Computed values

When Na6Si2O7 [P2/c] (-1% biaxial strain in the (001) plane) is calculated with PBEsol, the average volume per atom is 13 A^3/atom.
When CuNi6Ti5 [Immm] is calculated with PBEsol, the average volume per atom is 13 A^3/atom.